Relaxed structures from a DFT study of interstitial N at the threading edge (a-type) dislocation in SiC (P63mc)

They can include metastable forms and reference structures, such as a clean host or a free molecule. Learned potentials proposed many of the starting structures, and made any amorphous part.

The defect in the perfect supercell (C240NSi240, charge +1, net moment 2 μB), relaxed in r2SCAN:
481
Lattice="15.3883 -15.992 0 15.3883 15.992 0 0 0 10.0766" pbc="T T T"
Si 13.862 -13.303 0.005
Si 16.932 -13.32 0
Si 12.31 -10.655 0.002
Si 15.388 -10.653 -0.001
Si 7.698 -7.996 0.002
Si 10.771 -7.994 0.001
Si 6.169 -5.331 0.003
Si 9.237 -5.329 0.001
Si 4.632 -2.664 0.003
Si 7.702 -2.664 0
Si 0.021 0.017 0.006
Si 3.089 0.003 0.002
Si 6.162 0.001 -0.001
Si 21.544 -0.004 0
Si 24.63 0.006 0.009
Si 27.736 0.063 0.01
Si 13.85 2.668 -0.001
Si 16.928 2.667 0
Si 20.007 2.663 0.001
Si 23.086 2.664 0.004
Si 26.162 2.676 0.006
Si 12.309 5.334 -0.001
Si 15.391 5.334 0.003
Si 18.471 5.328 0.003
Si 21.547 5.328 0.003
Si 24.622 5.333 0.003
Si 13.861 8 0.009
Si 16.941 7.991 0.007
Si 20.014 7.993 0.004
Si 15.464 10.66 0.011
Si 18.497 10.66 0.006
Si 16.956 13.333 0.007
Si 13.905 13.357 0.012
Si 26.268 -2.457 0.123
Si 12.547 10.649 0.123
C 24.622 -5.33 1.841
C 13.855 -13.317 1.893
C 16.93 -13.324 1.889
C 12.31 -10.658 1.891
C 15.387 -10.657 1.888
C 18.461 -10.663 1.883
C 7.697 -7.996 1.891
C 10.771 -7.995 1.889
C 13.846 -7.994 1.887
C 16.92 -7.995 1.883
C 19.993 -8.001 1.877
C 6.164 -5.331 1.891
C 9.236 -5.33 1.889
C 12.309 -5.329 1.887
C 15.382 -5.329 1.884
C 18.454 -5.331 1.879
C 21.523 -5.334 1.867
C 4.625 -2.664 1.891
C 7.699 -2.664 1.889
C 10.774 -2.663 1.887
C 13.849 -2.663 1.886
C 16.925 -2.664 1.883
C 20.003 -2.667 1.88
C 23.082 -2.668 1.877
C 0.009 0.007 1.894
C 3.084 0.001 1.89
C 6.16 0.001 1.888
C 9.236 0.002 1.887
C 12.312 0.003 1.887
C 15.389 0.002 1.887
C 18.467 0 1.886
C 21.546 -0.003 1.888
C 24.626 0.005 1.896
C 27.711 0.019 1.9
C 4.616 2.663 1.886
C 7.695 2.666 1.884
C 10.773 2.668 1.886
C 13.85 2.668 1.888
C 16.929 2.666 1.889
C 20.007 2.663 1.889
C 23.084 2.665 1.892
C 26.163 2.67 1.895
C 6.148 5.323 1.88
C 9.231 5.332 1.88
C 12.311 5.335 1.887
C 15.391 5.331 1.891
C 18.469 5.329 1.891
C 21.546 5.329 1.891
C 24.622 5.331 1.891
C 7.68 7.982 1.867
C 10.77 7.997 1.877
C 13.858 7.997 1.896
C 16.935 7.995 1.895
C 20.011 7.995 1.893
C 15.413 10.661 1.901
C 18.482 10.661 1.895
C 13.869 13.336 1.897
C 16.941 13.329 1.895
C 26.182 -2.619 1.957
C 12.363 10.656 1.957
Si 15.394 -14.207 2.524
Si 13.85 -11.541 2.522
Si 16.924 -11.548 2.518
Si 9.234 -8.883 2.522
Si 12.309 -8.881 2.521
Si 15.383 -8.882 2.518
Si 18.454 -8.888 2.513
Si 21.526 -8.895 2.508
Si 7.7 -6.219 2.522
Si 10.772 -6.218 2.52
Si 13.845 -6.217 2.518
Si 16.916 -6.219 2.514
Si 19.984 -6.226 2.508
Si 23.053 -6.235 2.487
Si 6.164 -3.554 2.522
Si 9.237 -3.553 2.52
Si 12.311 -3.552 2.518
Si 15.385 -3.552 2.516
Si 18.459 -3.554 2.513
Si 21.535 -3.557 2.508
Si 24.619 -3.543 2.497
Si 1.549 -0.885 2.525
Si 4.624 -0.888 2.521
Si 7.699 -0.888 2.519
Si 10.774 -0.887 2.518
Si 13.85 -0.887 2.518
Si 16.926 -0.887 2.517
Si 20.003 -0.889 2.516
Si 23.082 -0.886 2.519
Si 29.251 -0.874 2.53
Si 3.08 1.777 2.52
Si 6.157 1.776 2.517
Si 9.234 1.777 2.517
Si 12.312 1.778 2.518
Si 15.389 1.778 2.519
Si 18.467 1.777 2.519
Si 21.544 1.777 2.521
Si 24.621 1.786 2.526
Si 27.707 1.796 2.53
Si 4.61 4.437 2.515
Si 7.69 4.44 2.513
Si 10.771 4.442 2.516
Si 13.851 4.442 2.52
Si 16.931 4.441 2.522
Si 20.008 4.441 2.522
Si 23.084 4.444 2.523
Si 26.161 4.448 2.524
Si 9.226 7.104 2.508
Si 12.314 7.107 2.519
Si 15.399 7.102 2.526
Si 18.475 7.104 2.525
Si 21.549 7.106 2.523
Si 10.78 9.766 2.497
Si 16.951 9.77 2.53
Si 20.018 9.771 2.525
Si 15.41 12.44 2.531
Si 18.481 12.438 2.525
Si 26.169 -0.841 2.561
Si 13.897 9.755 2.561
Si 12.344 12.456 2.552
C 15.389 -14.213 4.418
C 16.923 -11.55 4.412
C 13.848 -11.546 4.416
C 9.234 -8.885 4.416
C 12.308 -8.884 4.415
C 15.383 -8.884 4.411
C 18.455 -8.888 4.406
C 21.528 -8.894 4.399
C 7.698 -6.22 4.416
C 10.772 -6.219 4.414
C 13.845 -6.219 4.412
C 16.918 -6.22 4.407
C 19.987 -6.225 4.399
C 23.051 -6.236 4.363
C 6.161 -3.554 4.416
C 9.236 -3.553 4.414
C 12.311 -3.553 4.413
C 15.386 -3.553 4.41
C 18.463 -3.555 4.407
C 21.542 -3.557 4.403
C 24.623 -3.558 4.389
C 1.543 -0.888 4.419
C 4.621 -0.888 4.416
C 7.697 -0.888 4.414
C 10.774 -0.887 4.413
C 13.85 -0.886 4.412
C 16.927 -0.887 4.411
C 20.005 -0.89 4.411
C 23.086 -0.891 4.414
C 26.166 -0.869 4.437
C 29.243 -0.884 4.425
C 3.077 1.776 4.414
C 6.156 1.777 4.412
C 9.234 1.779 4.411
C 12.311 1.78 4.412
C 15.389 1.779 4.413
C 18.467 1.777 4.414
C 21.545 1.775 4.415
C 24.622 1.777 4.422
C 27.703 1.784 4.422
C 4.609 4.438 4.408
C 7.691 4.443 4.408
C 10.771 4.445 4.41
C 13.85 4.446 4.414
C 16.929 4.443 4.417
C 20.007 4.441 4.417
C 23.084 4.441 4.418
C 26.16 4.443 4.418
C 9.229 7.11 4.404
C 12.311 7.113 4.414
C 15.392 7.108 4.422
C 18.47 7.106 4.419
C 21.547 7.106 4.417
C 10.769 9.776 4.389
C 13.871 9.767 4.437
C 16.939 9.772 4.423
C 20.013 9.771 4.418
C 12.325 12.446 4.428
C 15.397 12.439 4.425
C 18.474 12.438 4.419
Si 13.854 -13.319 5.042
Si 16.929 -13.325 5.039
Si 12.31 -10.658 5.04
Si 15.386 -10.658 5.037
Si 18.46 -10.664 5.033
Si 7.697 -7.996 5.041
Si 10.771 -7.995 5.039
Si 13.845 -7.994 5.037
Si 16.918 -7.996 5.033
Si 19.99 -8.002 5.026
Si 23.064 -8.009 5.013
Si 24.582 -5.353 4.958
Si 6.163 -5.331 5.041
Si 9.236 -5.33 5.039
Si 12.309 -5.329 5.037
Si 15.381 -5.33 5.034
Si 18.452 -5.332 5.028
Si 21.521 -5.339 5.013
Si 4.625 -2.664 5.041
Si 7.699 -2.664 5.039
Si 10.774 -2.664 5.037
Si 13.848 -2.664 5.036
Si 16.923 -2.664 5.034
Si 19.999 -2.666 5.031
Si 23.081 -2.668 5.027
Si 26.164 -2.653 5.015
Si 0.009 0.006 5.044
Si 3.084 0.001 5.04
Si 6.16 0 5.038
Si 9.236 0.001 5.037
Si 12.312 0.001 5.036
Si 15.388 0.001 5.036
Si 18.464 0 5.036
Si 21.542 -0.001 5.037
Si 4.616 2.663 5.035
Si 7.695 2.664 5.034
Si 10.772 2.666 5.035
Si 13.85 2.666 5.037
Si 16.928 2.665 5.039
Si 20.005 2.664 5.039
Si 23.082 2.666 5.042
Si 26.161 2.67 5.044
Si 6.146 5.323 5.029
Si 9.23 5.329 5.031
Si 12.31 5.33 5.036
Si 15.39 5.329 5.042
Si 18.469 5.329 5.041
Si 21.545 5.33 5.041
Si 24.621 5.332 5.041
Si 10.769 7.996 5.027
Si 16.935 7.994 5.045
Si 20.011 7.995 5.042
Si 12.324 10.658 5.016
Si 18.479 10.661 5.044
Si 16.94 13.329 5.044
Si 24.618 0.006 5.051
Si 27.71 0.014 5.051
Si 13.854 7.99 5.051
Si 15.408 10.662 5.052
Si 13.865 13.334 5.051
C 24.536 -5.38 6.814
C 13.851 -13.323 6.93
C 16.927 -13.326 6.927
C 12.309 -10.661 6.928
C 15.385 -10.66 6.925
C 18.459 -10.665 6.921
C 7.696 -7.997 6.929
C 10.771 -7.996 6.928
C 13.845 -7.995 6.925
C 16.918 -7.997 6.921
C 19.988 -8.004 6.914
C 23.055 -8.014 6.901
C 6.161 -5.331 6.929
C 9.235 -5.33 6.927
C 12.308 -5.33 6.925
C 15.38 -5.33 6.922
C 18.45 -5.334 6.916
C 21.513 -5.343 6.901
C 4.624 -2.665 6.929
C 7.699 -2.664 6.927
C 10.774 -2.664 6.926
C 13.849 -2.663 6.924
C 16.925 -2.664 6.922
C 20.003 -2.667 6.92
C 23.085 -2.672 6.923
C 26.164 -2.671 6.91
C 0.006 0.003 6.932
C 3.082 0 6.928
C 6.159 0.001 6.926
C 9.236 0.002 6.925
C 12.312 0.003 6.925
C 15.389 0.003 6.925
C 18.466 0.001 6.924
C 21.546 -0.003 6.926
C 24.624 -0.01 6.941
C 27.704 0.002 6.936
C 4.614 2.662 6.923
C 7.695 2.666 6.923
C 10.773 2.668 6.924
C 13.85 2.669 6.926
C 16.928 2.667 6.927
C 20.006 2.664 6.928
C 23.085 2.661 6.931
C 26.161 2.665 6.932
C 6.144 5.321 6.916
C 9.23 5.332 6.92
C 12.31 5.335 6.925
C 15.388 5.335 6.931
C 18.468 5.33 6.93
C 21.546 5.328 6.93
C 24.622 5.329 6.93
C 10.768 8.002 6.923
C 13.845 8.003 6.941
C 16.931 7.997 6.933
C 20.009 7.995 6.931
C 12.309 10.666 6.91
C 15.396 10.663 6.937
C 18.475 10.661 6.931
C 13.86 13.331 6.943
C 16.936 13.328 6.933
Si 26.073 -4.493 7.314
Si 19.994 -9.78 7.549
Si 18.451 -7.11 7.548
Si 21.52 -7.12 7.538
Si 23.04 -4.457 7.517
Si 19.98 -4.446 7.542
Si 7.679 6.202 7.542
Si 9.199 8.855 7.517
Si 12.312 -12.434 7.561
Si 15.391 -12.433 7.559
Si 18.466 -12.439 7.556
Si 10.771 -9.771 7.56
Si 13.847 -9.77 7.558
Si 16.922 -9.773 7.554
Si 9.234 -7.106 7.559
Si 12.308 -7.106 7.557
Si 15.381 -7.106 7.554
Si 4.628 -4.441 7.561
Si 7.7 -4.441 7.559
Si 10.772 -4.44 7.558
Si 13.844 -4.44 7.555
Si 16.915 -4.441 7.551
Si 3.09 -1.775 7.561
Si 6.163 -1.776 7.559
Si 9.237 -1.775 7.557
Si 12.311 -1.775 7.556
Si 15.386 -1.774 7.555
Si 18.462 -1.776 7.553
Si 21.54 -1.779 7.552
Si 24.63 -1.792 7.56
Si 27.711 -1.771 7.56
Si 1.547 0.893 7.56
Si 4.621 0.887 7.557
Si 7.698 0.888 7.556
Si 10.774 0.89 7.556
Si 13.85 0.891 7.556
Si 16.927 0.89 7.556
Si 20.004 0.887 7.557
Si 23.083 0.885 7.561
Si 26.164 0.892 7.564
Si 29.248 0.898 7.563
Si 6.152 3.546 7.552
Si 9.233 3.552 7.553
Si 12.311 3.555 7.556
Si 15.389 3.555 7.559
Si 18.467 3.553 7.559
Si 21.545 3.552 7.56
Si 24.622 3.555 7.562
Si 10.769 6.218 7.552
Si 13.848 6.221 7.561
Si 16.93 6.218 7.562
Si 20.008 6.218 7.561
Si 23.084 6.219 7.561
Si 12.303 8.899 7.56
Si 15.395 8.885 7.564
Si 18.474 8.884 7.563
Si 21.548 8.884 7.561
Si 13.862 11.555 7.56
Si 16.944 11.552 7.564
Si 15.406 14.223 7.565
C 25.747 -4.681 9.101
C 18.468 -12.439 9.45
C 16.924 -9.77 9.448
C 19.995 -9.781 9.444
C 15.381 -7.106 9.449
C 18.451 -7.109 9.443
C 21.515 -7.123 9.436
C 22.983 -4.458 9.421
C 13.843 -4.439 9.45
C 16.91 -4.44 9.446
C 19.963 -4.442 9.436
C 15.387 -1.773 9.449
C 18.465 -1.775 9.447
C 21.553 -1.782 9.447
C 6.151 3.542 9.446
C 9.235 3.555 9.447
C 7.674 6.186 9.436
C 10.773 6.231 9.446
C 9.17 8.807 9.421
C 12.314 -12.434 9.456
C 15.396 -12.427 9.453
C 10.771 -9.772 9.454
C 13.848 -9.77 9.452
C 9.234 -7.107 9.454
C 12.307 -7.105 9.452
C 4.635 -4.44 9.456
C 7.702 -4.441 9.454
C 10.772 -4.44 9.452
C 3.095 -1.773 9.456
C 6.165 -1.775 9.453
C 9.237 -1.774 9.452
C 12.312 -1.773 9.451
C 24.667 -1.815 9.468
C 27.77 -1.7 9.46
C 1.552 0.896 9.455
C 4.622 0.887 9.451
C 7.699 0.889 9.45
C 10.775 0.892 9.45
C 13.85 0.893 9.451
C 16.928 0.891 9.451
C 20.009 0.885 9.452
C 23.09 0.878 9.456
C 26.169 0.894 9.46
C 29.266 0.919 9.457
C 21.547 3.549 9.455
C 12.311 3.56 9.451
C 15.388 3.559 9.453
C 18.469 3.552 9.454
C 24.622 3.554 9.456
C 13.846 6.23 9.456
C 16.931 6.219 9.456
C 20.009 6.217 9.456
C 23.084 6.218 9.455
C 12.302 8.942 9.468
C 15.4 8.887 9.46
C 18.475 8.884 9.458
C 21.548 8.884 9.455
C 13.953 11.57 9.46
C 16.971 11.556 9.458
C 15.423 14.233 9.459
N 26.695 -4.135 9.846
Si 18.459 -10.664 10.072
Si 13.844 -7.993 10.075
Si 16.916 -7.996 10.071
Si 19.98 -8.008 10.065
Si 24.392 -5.463 10.057
Si 12.308 -5.328 10.075
Si 15.376 -5.329 10.073
Si 18.436 -5.333 10.068
Si 21.467 -5.347 10.059
Si 10.774 -2.663 10.075
Si 13.848 -2.663 10.074
Si 16.922 -2.663 10.072
Si 19.998 -2.666 10.068
Si 23.081 -2.683 10.071
Si 9.237 0.001 10.075
Si 12.312 0.002 10.075
Si 15.388 0.003 10.075
Si 18.465 0.001 10.074
Si 4.615 2.66 10.074
Si 7.695 2.664 10.072
Si 10.773 2.666 10.074
Si 6.139 5.31 10.068
Si 9.229 5.328 10.068
Si 7.641 7.94 10.059
Si 10.757 8.004 10.071

The defect in the perfect supercell (C240NSi240, charge +1), relaxed in r2SCAN:
481
Lattice="15.3883 -15.992 0 15.3883 15.992 0 0 0 10.0766" pbc="T T T"
Si 13.834 -13.326 0.005
Si 16.905 -13.304 0.016
Si 12.305 -10.66 0.002
Si 15.382 -10.656 -0.001
Si 7.694 -7.998 0.001
Si 10.77 -7.996 0
Si 13.847 -7.995 -0.001
Si 6.159 -5.338 0
Si 24.615 -5.331 0.001
Si 4.626 -2.695 0.019
Si 20 -2.666 -0.001
Si 23.074 -2.666 0.002
Si 26.147 -2.669 0.006
Si 18.465 -0.001 0
Si 21.537 -0.001 0.001
Si 24.607 -0.001 0.004
Si 27.674 -0.004 0.011
Si 30.727 -0.01 0.042
Si 16.929 2.664 0
Si 20.003 2.665 0.001
Si 23.076 2.665 0.002
Si 26.15 2.665 0.004
Si 15.389 5.328 0.001
Si 18.466 5.329 0.002
Si 21.542 5.33 0.002
Si 24.618 5.331 0.002
Si 10.771 7.996 0
Si 13.844 7.989 0.003
Si 16.924 7.99 0.004
Si 20.004 7.993 0.003
Si 15.373 10.645 0.011
Si 12.3 10.656 0.005
Si 18.46 10.65 0.006
Si 13.83 13.317 0.013
Si 16.893 13.291 0.043
C 13.845 -13.328 1.893
C 16.915 -13.313 1.887
C 12.308 -10.662 1.89
C 15.386 -10.662 1.889
C 18.465 -10.661 1.882
C 7.693 -7.996 1.889
C 10.77 -7.997 1.889
C 13.848 -7.997 1.888
C 16.925 -7.998 1.886
C 20.004 -7.996 1.884
C 6.155 -5.331 1.891
C 9.233 -5.331 1.887
C 12.31 -5.332 1.887
C 15.387 -5.333 1.886
C 18.463 -5.332 1.886
C 21.54 -5.331 1.887
C 24.617 -5.331 1.889
C 4.623 -2.681 1.89
C 7.696 -2.667 1.883
C 10.774 -2.667 1.884
C 13.851 -2.667 1.885
C 16.926 -2.667 1.887
C 20.001 -2.666 1.888
C 23.076 -2.666 1.89
C 26.152 -2.667 1.893
C 3.084 0.004 1.851
C 6.173 0.009 1.856
C 9.245 0.002 1.877
C 12.318 0 1.883
C 15.391 -0.001 1.886
C 18.465 -0.001 1.888
C 21.539 0 1.89
C 24.613 -0.001 1.893
C 27.689 -0.004 1.899
C 30.759 -0.007 1.916
C 4.633 2.675 1.855
C 7.705 2.67 1.875
C 10.779 2.667 1.882
C 13.854 2.665 1.886
C 16.929 2.665 1.888
C 20.004 2.666 1.889
C 23.079 2.665 1.891
C 26.155 2.664 1.893
C 6.163 5.338 1.877
C 9.238 5.334 1.882
C 12.313 5.331 1.887
C 15.389 5.331 1.889
C 18.466 5.331 1.89
C 21.542 5.331 1.89
C 24.619 5.33 1.89
C 7.696 7.999 1.884
C 10.771 7.996 1.888
C 13.847 7.994 1.891
C 16.925 7.996 1.892
C 20.003 7.996 1.891
C 12.304 10.659 1.893
C 15.38 10.658 1.899
C 18.463 10.66 1.894
C 13.839 13.322 1.901
C 16.912 13.317 1.918
Si 15.379 -14.213 2.525
Si 13.845 -11.548 2.522
Si 16.925 -11.541 2.523
Si 9.232 -8.885 2.521
Si 12.308 -8.884 2.52
Si 15.386 -8.883 2.518
Si 18.465 -8.881 2.515
Si 21.546 -8.876 2.512
Si 7.696 -6.222 2.52
Si 10.772 -6.22 2.518
Si 13.849 -6.22 2.518
Si 16.926 -6.219 2.517
Si 20.002 -6.218 2.517
Si 23.079 -6.216 2.518
Si 6.163 -3.559 2.525
Si 9.239 -3.556 2.516
Si 12.314 -3.556 2.516
Si 15.389 -3.555 2.517
Si 18.464 -3.555 2.518
Si 21.538 -3.554 2.519
Si 24.613 -3.555 2.522
Si 1.531 -0.891 2.506
Si 4.644 -0.895 2.453
Si 7.713 -0.89 2.499
Si 10.784 -0.89 2.512
Si 13.856 -0.89 2.516
Si 16.928 -0.89 2.518
Si 20.002 -0.89 2.52
Si 23.075 -0.89 2.522
Si 26.147 -0.892 2.526
Si 29.219 -0.897 2.539
Si 3.084 1.806 2.451
Si 6.17 1.784 2.494
Si 9.245 1.779 2.509
Si 12.319 1.776 2.515
Si 15.392 1.776 2.518
Si 18.466 1.776 2.52
Si 21.54 1.776 2.521
Si 24.615 1.776 2.523
Si 27.69 1.775 2.525
Si 7.702 4.449 2.509
Si 10.777 4.443 2.515
Si 13.852 4.441 2.518
Si 16.928 4.441 2.521
Si 20.004 4.441 2.521
Si 23.08 4.442 2.522
Si 26.156 4.442 2.522
Si 4.624 4.457 2.499
Si 9.234 7.11 2.516
Si 12.309 7.106 2.52
Si 15.386 7.105 2.522
Si 18.465 7.106 2.522
Si 21.543 7.106 2.521
Si 10.765 9.771 2.521
Si 13.84 9.767 2.525
Si 16.922 9.769 2.526
Si 20.004 9.77 2.523
Si 12.297 12.433 2.527
Si 15.37 12.429 2.539
Si 18.463 12.432 2.526
C 4.681 -0.899 4.34
C 3.099 1.842 4.336
C 15.387 -14.216 4.42
C 13.848 -11.552 4.417
C 16.928 -11.553 4.421
C 9.231 -8.884 4.415
C 12.309 -8.886 4.415
C 15.387 -8.888 4.413
C 18.465 -8.885 4.41
C 21.547 -8.873 4.405
C 7.692 -6.217 4.415
C 10.771 -6.22 4.413
C 13.849 -6.222 4.413
C 16.926 -6.222 4.412
C 20.002 -6.219 4.411
C 23.08 -6.215 4.412
C 9.235 -3.554 4.411
C 12.313 -3.557 4.411
C 15.389 -3.557 4.412
C 18.464 -3.556 4.412
C 21.539 -3.555 4.413
C 24.614 -3.554 4.416
C 6.154 -3.549 4.423
C 1.558 -0.875 4.428
C 7.723 -0.889 4.392
C 10.787 -0.891 4.405
C 13.857 -0.891 4.41
C 16.929 -0.891 4.412
C 20.002 -0.89 4.414
C 23.077 -0.89 4.416
C 26.152 -0.891 4.419
C 29.233 -0.893 4.43
C 6.172 1.786 4.392
C 9.245 1.779 4.404
C 12.318 1.776 4.409
C 15.392 1.776 4.412
C 18.466 1.776 4.414
C 21.541 1.776 4.416
C 24.617 1.776 4.418
C 27.695 1.774 4.42
C 7.702 4.449 4.404
C 10.776 4.444 4.409
C 13.852 4.442 4.413
C 16.928 4.442 4.415
C 20.004 4.443 4.416
C 23.08 4.442 4.416
C 26.157 4.441 4.417
C 4.629 4.466 4.392
C 9.234 7.111 4.41
C 12.309 7.107 4.414
C 15.387 7.108 4.417
C 18.464 7.109 4.417
C 21.542 7.109 4.416
C 10.767 9.773 4.415
C 13.842 9.771 4.418
C 16.923 9.774 4.42
C 20.002 9.775 4.418
C 12.302 12.436 4.421
C 15.381 12.44 4.431
C 18.464 12.441 4.421
Si 3.147 0.045 4.777
Si 13.841 -13.326 5.042
Si 16.928 -13.334 5.026
Si 12.306 -10.661 5.039
Si 15.386 -10.662 5.037
Si 18.469 -10.657 5.032
Si 7.692 -7.996 5.039
Si 10.77 -7.997 5.038
Si 13.848 -7.998 5.037
Si 16.926 -7.996 5.035
Si 20.005 -7.992 5.033
Si 23.086 -7.988 5.034
Si 6.154 -5.331 5.038
Si 9.234 -5.332 5.037
Si 12.311 -5.333 5.036
Si 15.388 -5.333 5.036
Si 18.464 -5.331 5.036
Si 21.54 -5.329 5.036
Si 24.616 -5.329 5.039
Si 4.611 -2.658 5.028
Si 7.702 -2.664 5.033
Si 10.778 -2.667 5.033
Si 13.853 -2.668 5.035
Si 16.927 -2.667 5.036
Si 20.001 -2.666 5.038
Si 23.075 -2.666 5.039
Si 26.149 -2.668 5.043
Si 6.206 0.007 4.999
Si 9.26 0.001 5.024
Si 12.324 -0.001 5.033
Si 15.394 -0.001 5.036
Si 18.466 -0.001 5.038
Si 21.538 -0.001 5.039
Si 24.611 -0.001 5.042
Si 27.684 -0.003 5.045
Si 30.767 0.005 5.047
Si 4.647 2.704 4.998
Si 7.716 2.676 5.024
Si 10.785 2.668 5.032
Si 13.856 2.665 5.036
Si 16.929 2.664 5.038
Si 20.003 2.665 5.039
Si 23.078 2.665 5.04
Si 26.153 2.665 5.042
Si 6.169 5.35 5.024
Si 9.242 5.337 5.032
Si 12.315 5.331 5.036
Si 15.39 5.329 5.039
Si 18.466 5.33 5.04
Si 21.541 5.33 5.04
Si 24.617 5.331 5.04
Si 10.771 7.997 5.037
Si 13.846 7.992 5.04
Si 16.925 7.993 5.042
Si 20.003 7.994 5.04
Si 12.302 10.658 5.043
Si 15.379 10.654 5.045
Si 18.462 10.657 5.043
Si 16.927 13.32 5.048
Si 13.835 13.321 5.051
C 3.514 0.251 6.56
C 16.949 -13.39 6.93
C 13.839 -13.332 6.932
C 12.307 -10.662 6.928
C 15.393 -10.675 6.925
C 18.467 -10.671 6.922
C 7.69 -7.991 6.928
C 10.77 -7.996 6.927
C 13.85 -8.002 6.926
C 16.926 -8.001 6.924
C 20.003 -7.996 6.922
C 23.087 -7.984 6.922
C 6.147 -5.318 6.926
C 9.231 -5.329 6.925
C 12.311 -5.334 6.925
C 15.388 -5.335 6.925
C 18.463 -5.333 6.924
C 21.539 -5.331 6.925
C 24.616 -5.329 6.927
C 7.69 -2.661 6.923
C 10.775 -2.668 6.922
C 13.852 -2.669 6.924
C 16.926 -2.668 6.925
C 20 -2.667 6.926
C 23.073 -2.667 6.928
C 26.145 -2.669 6.931
C 4.574 -2.612 6.933
C 6.27 0.001 6.893
C 9.278 -0.001 6.913
C 12.329 -0.002 6.921
C 15.395 -0.002 6.924
C 18.465 -0.001 6.926
C 21.536 -0.001 6.928
C 24.604 -0.002 6.93
C 27.658 -0.007 6.933
C 30.686 -0.017 6.938
C 7.721 2.679 6.914
C 10.787 2.667 6.92
C 13.857 2.665 6.924
C 16.93 2.665 6.926
C 20.003 2.665 6.928
C 23.078 2.666 6.929
C 26.152 2.665 6.931
C 4.672 2.756 6.892
C 9.242 5.339 6.92
C 12.314 5.329 6.924
C 15.39 5.329 6.927
C 18.466 5.331 6.928
C 21.542 5.332 6.928
C 24.617 5.333 6.928
C 6.175 5.365 6.913
C 10.77 7.997 6.926
C 13.842 7.987 6.929
C 16.924 7.994 6.931
C 20.003 7.997 6.929
C 15.363 10.635 6.933
C 12.298 10.655 6.931
C 18.457 10.659 6.933
C 13.821 13.313 6.938
C 16.869 13.263 6.94
N 2.646 -0.247 7.434
Si 7.775 0.902 7.545
Si 4.87 1.028 7.527
Si 6.207 3.611 7.545
Si 9.257 3.565 7.55
Si 12.299 -12.435 7.562
Si 15.381 -12.445 7.558
Si 18.477 -12.443 7.559
Si 10.767 -9.772 7.559
Si 13.847 -9.778 7.559
Si 16.928 -9.775 7.555
Si 20.009 -9.768 7.552
Si 9.231 -7.107 7.558
Si 12.31 -7.11 7.557
Si 15.387 -7.11 7.556
Si 18.464 -7.107 7.555
Si 21.543 -7.105 7.555
Si 4.608 -4.442 7.56
Si 7.695 -4.441 7.556
Si 10.774 -4.445 7.555
Si 13.85 -4.445 7.556
Si 16.925 -4.444 7.556
Si 20.001 -4.442 7.556
Si 23.076 -4.442 7.558
Si 26.15 -4.445 7.562
Si 6.162 -1.766 7.56
Si 9.243 -1.777 7.552
Si 12.317 -1.779 7.554
Si 15.39 -1.778 7.556
Si 18.463 -1.778 7.557
Si 21.536 -1.777 7.559
Si 24.607 -1.778 7.562
Si 27.673 -1.783 7.567
Si 10.803 0.891 7.551
Si 13.862 0.888 7.555
Si 16.93 0.888 7.557
Si 20.001 0.888 7.559
Si 23.07 0.889 7.561
Si 26.131 0.888 7.564
Si 29.169 0.885 7.568
Si 12.322 3.555 7.555
Si 15.393 3.553 7.558
Si 18.466 3.553 7.559
Si 21.54 3.554 7.56
Si 24.613 3.556 7.561
Si 7.711 6.24 7.552
Si 10.779 6.222 7.555
Si 13.85 6.213 7.559
Si 16.928 6.215 7.56
Si 20.004 6.218 7.56
Si 23.079 6.221 7.56
Si 9.234 8.89 7.557
Si 12.306 8.879 7.56
Si 15.376 8.865 7.564
Si 18.464 8.876 7.562
Si 21.539 8.886 7.56
Si 13.83 11.535 7.567
Si 16.891 11.497 7.569
Si 15.342 14.19 7.578
Si 2.974 -1.959 7.687
Si 1.323 0.889 7.682
C 15.376 -12.435 9.45
C 18.461 -12.445 9.448
C 16.925 -9.776 9.449
C 20.006 -9.775 9.446
C 18.464 -7.11 9.449
C 21.542 -7.108 9.449
C 7.693 -4.442 9.45
C 10.772 -4.443 9.45
C 6.149 -1.778 9.45
C 9.235 -1.776 9.447
C 12.313 -1.778 9.448
C 4.628 0.893 9.391
C 7.712 0.894 9.435
C 10.784 0.89 9.445
C 13.855 0.888 9.449
C 6.17 3.563 9.435
C 9.245 3.559 9.444
C 12.318 3.554 9.449
C 7.701 6.225 9.445
C 10.777 6.221 9.45
C 12.302 -12.438 9.456
C 10.769 -9.773 9.454
C 13.846 -9.773 9.453
C 9.232 -7.107 9.452
C 12.309 -7.109 9.451
C 15.387 -7.11 9.451
C 4.615 -4.453 9.451
C 13.849 -4.444 9.45
C 16.925 -4.444 9.45
C 20.002 -4.443 9.451
C 23.078 -4.443 9.453
C 26.154 -4.444 9.456
C 3.059 -1.85 9.529
C 15.389 -1.778 9.45
C 18.463 -1.778 9.452
C 21.538 -1.777 9.453
C 24.613 -1.778 9.456
C 27.686 -1.78 9.461
C 1.465 0.908 9.525
C 16.928 0.888 9.451
C 20.002 0.889 9.453
C 23.074 0.889 9.455
C 26.144 0.888 9.459
C 29.209 0.885 9.464
C 15.392 3.553 9.452
C 18.466 3.554 9.453
C 21.541 3.555 9.454
C 24.616 3.555 9.455
C 13.85 6.216 9.453
C 16.927 6.217 9.454
C 20.004 6.219 9.454
C 23.08 6.22 9.454
C 9.233 8.886 9.451
C 12.309 8.882 9.455
C 15.382 8.875 9.458
C 18.463 8.88 9.457
C 21.543 8.883 9.454
C 13.841 11.544 9.461
C 16.91 11.529 9.464
C 15.376 14.209 9.473
Si 3.059 -0.011 10.001
Si 4.628 2.676 10.05
Si 18.465 -10.658 10.07
Si 16.926 -7.995 10.074
Si 20.004 -7.994 10.072
Si 23.084 -7.991 10.073
Si 9.235 -5.332 10.075
Si 12.311 -5.332 10.074
Si 15.388 -5.332 10.074
Si 18.464 -5.331 10.074
Si 21.539 -5.33 10.075
Si 7.699 -2.668 10.071
Si 10.776 -2.667 10.072
Si 13.852 -2.667 10.073
Si 16.926 -2.666 10.075
Si 6.173 0.003 10.051
Si 9.25 0.001 10.068
Si 12.32 -0.001 10.072
Si 15.392 -0.001 10.075
Si 7.71 2.673 10.064
Si 10.783 2.667 10.071
Si 13.855 2.665 10.074
Si 6.164 5.341 10.067
Si 9.24 5.335 10.071
Si 12.314 5.329 10.075
